Calculated properties

Calculations on butanethiol adsorbed on Mo(110) with a (2×1) overlayer of 0.5 ML O in threefold hollow sites (surface cell area 1.12 nm²) with transition-state theory on optB88-vdW//r2SCAN+rVV10 (remark: not checked against measurements) yield a Arrhenius activation energy of molecular desorption (250 °C) of 1.31 eV, a log10 of the rate constant of molecular desorption in s⁻¹ (150 °C) of 2.2, a log10 of the rate constant of molecular desorption in s⁻¹ (250 °C) of 5.2, a log10 of the rate constant of molecular desorption in s⁻¹ (350 °C) of 7.2 and a log10 of the rate constant of molecular desorption in s⁻¹ (450 °C) of 8.7. Calculations on an interstitial boron atom (B_{i}) in cubic intermetallic NiAl in Pm-3m, cubic (energetically preferred site, B with 2 Ni and 4 Al neighbors) with DFT (r2SCAN) yield a vibrational energy ħω of B in the fixed host (lowest of three modes) of 70 meV, a vibrational energy ħω of B in the fixed host (middle of three modes) of 70 meV and a vibrational energy ħω of B in the fixed host (highest of three modes) of 112 meV. Calculations on a Zn atom (neighbours O at 1.90, 2.05, 2.24 and 2.30 Å; H at 1.66 Å; nearest metal In at 3.07 Å; 1.66 Å from the defect) at interstitial H (charge -1; as H on metal; nearest metals Zn at 1.7 Å, In at 1.9 Å, Zn at 3.0 Å, Ga at 3.3 Å and Ga at 3.5 Å) in reduced-density amorphous InGaZnO4 (ρ = 5.53 g cm⁻³) with DFT (r2SCAN) (remark: such values missed their lab check; a learned potential made the glass; usually not the lowest form at this charge; the sign means little, as η is near 1) yield a quadrupole coupling C_Q of ⁶⁷Zn of -19.5 MHz and a field-gradient asymmetry η of 0.97. Calculations on the reaction O-H* + MoO2Cl2 → O-MoO2Cl* + HCl at a full inhibitor layer of butanethiol (bound by BuSH + OH* → C4H9S* + H2O; 3.3 per nm²) on amorphous HfO2 with 6.7 OH per nm² (1.19 nm² cell) with r2SCAN+rVV10 (remark: one patch of a glass that a learned potential made) yield a Bader charge of the reacting O atom at the transition state of -1.29 e, a Bader charge of the reacting H atom at the transition state of 0.46 e, a Bader charge of the reacting Mo atom at the transition state of 2.51 e and a Bader charge of the reacting Cl atom at the transition state of -0.50 e. With r2SCAN with HSE06 band edges, we obtain for zirconium replacing carbon (Zr_{C}) in 3C-SiC in F-43m, cubic (remark: less sure for a partly filled d or f shell; an unsure finite-size correction) a transition level above valence band (+3/+2) of 0.63 eV and a transition level below conduction band (+3/+2) of 1.60 eV. With harmonic transition-state theory on rev-vdW-DF2, we obtain for the dissociation of adsorbed HCN into adsorbed CH and adsorbed N on the N-terminated (10-11) surface of ε-TaN (remark: this method missed its lab check on barriers; the barrier may be too low, as DFT didn't follow the whole path) a log10 of the forward rate constant in s⁻¹ (200 °C) of -8.4, a log10 of the forward rate constant in s⁻¹ (300 °C) of -4.6, a log10 of the forward rate constant in s⁻¹ (400 °C) of -1.9, a log10 of the backward rate constant in s⁻¹ (300 °C, per site at unit coverages) of -8.9 and a log10 of the reaction probability per collision from the gas (300 °C) of 0.0. Calculations on an Al atom (in AlClH2N; bonded to N and Cl, and to 2 N of the surface) of the adsorbed product of the step N-AlMeCl* + NH3 → N-AlCl(NH2)* + CH4 (earlier: AlMe2Cl monomer binds at N-H and loses Me as CH4) on AlN(10-10), with one NH2 on each top Al and one H on each top N (coverage 1.08 per nm²) with HSE06 ΔSCF on r2SCAN+rVV10 geometries (remark: its lab check passed, but had no case like this; the product may have lower forms) yield a core-level Al 2p3/2 binding-energy shift (relative to the substrate's own line) of 0.71 eV. With ωB97M-V//r2SCAN+rVV10, we obtain for the reaction Sc(Me2amd)2* + F* + H(Me2amd)(g) → Sc(Me2amd)3* + HF(g) (Me2amd = N,N'-dimethylacetamidinate) at a top Sc atom (originally bonded to 5 F) on fivefold-coordinated site on ScF3(100) (1.62 nm² supercell) (remark: not checked against measurements; a state may be metastable; crowded by its periodic images; includes a rearrangement of the surface) a reaction energy of the ligand's uptake of 0.80 eV. Calculations on cubic Cu in Fm-3m, cubic (uniaxial tension along [111] superimposed on a constant hydrostatic pressure of 8 GPa, other stress components relaxed, stress and strain relative to the hydrostatic state) with DFT (r2SCAN) (remark: past the first instability in r2SCAN) yield a lowest phonon frequency (over a small supercell's wavevectors without the translations, negative if imaginary, at 12.5% tensile strain) of 1.61 THz and a lowest phonon frequency (over a small supercell's wavevectors without the translations, negative if imaginary, at 20% tensile strain) of -1.81 THz. With rev-vdW-DF2, we obtain for CHCCCH* dissociation to CHCCC* + H* at the (10-15) surface of ruthenium (remark: not checked against measurements) a reaction energy (each species adsorbed separately) of -0.04 eV. With r2SCAN-D4/SMD//B3LYP-D4, we obtain for the H3PO4-assisted Ge-Si hydrolysis step in aqueous etching of SiGe (modeled by the GeH2(SiH3)-SiH3 cluster) (3 additional explicit water molecules, 1 M etchant, direct pathway without adduct formation) (remark: this method missed its lab check; ωB97M-V's barriers for Ge and SiGe are far above those from measured etch rates) a Gibbs energy barrier at 25 °C (largest rise from the reactants or any minimum reached first) of 195.4 kJ/mol and a log10 of the Eyring rate per bond in s⁻¹ (25 °C, 1 mol/L of etchant) of -21.4. Calculations on gaseous Hdmae⁺ (doublet, cation of: 2-dimethylaminoethanol) with ωB97X-D3(BJ) yield a O-H bond length of 0.965 Å.